First-principles data

Compound & System & Method & Remark & Result \\
\hline
hydroxylated monoclinic HfO2(-111), with 2.3 terminal OH and 2.3 bridging OH per nm² & surface Hf atom (bonded to 6 O, and to N of the adsorbate; 1.6 Å below the adsorbate-free surface's top heavy atom) beside intact adsorbed (3-aminopropyl)triethoxysilane, coverage 0.76 per nm² & r2SCAN ΔSCF on r2SCAN+rVV10 geometries & its lab check passed, but had no case like this; partly dissociated, with a bond stretched by over 18%; a bond of the surface opens; less sure for a transition metal in a compound & XPS chemical shift of Hf 4f7/2 from the substrate component 0.08 eV; ΔBE_initial(Hf 4f7/2) vs. substrate peak 0.00 eV; final-state component of the Hf 4f7/2 CLS (referenced to the substrate line) 0.08 eV \\
α-cristobalite SiO2(101) with 4.9 single silanols per nm² & Hf atom (in C8H19HfN2; bonded to 2 N and C, and to 2 O of the surface) of the adsorbed product of the step O-Hf(NEt2)3* → O-Hf(NEt2)(NEtCHMe)* + HNEt2 (earlier: Hf(NEt2)4 binds at O-H and loses NEt2 as HNEt2), coverage 0.61 per nm² & PBEsol ΔSCF on r2SCAN+rVV10 geometries & not checked against measurements; the product may have lower forms; less sure for a transition metal in a compound & core-level Hf 4f7/2 binding-energy shift (relative to Hf bonded to 4 N in gaseous Hf(NEt2)4) 0.72 eV \\